r²SCAN+rVV10 gives ClO4Ta (No. 9) a volume of 14.4 A^3/atom.